With DFT-PBE, we obtain for a 2D sheet of Sc2Sb2SeS2Te3 (remark: doubtful: it includes the strain energy of another functional's geometry) an energy of mixing from Sc2Sb2Se3Te3 and Sc2Sb2S3Te3 as such sheets of -7.672 meV/atom.